Simulation summary

CdZnTe2 (P3m1) (-0.75% uniaxial strain along [11-20]) was studied in DFT-PBE, where its strain energy equals 0.312 meV per atom and its uniaxial stress (tension positive) equals -0.339 GPa.
Within PET-OMAD-S (machine-learned potential), Hf4Zr3N7 (R-3m) (+4.5% shear strain between [0001] and [1-100]) is found to have a strain energy of 13.63 meV per atom and a shear stress σ$_s$ of 8.276 GPa.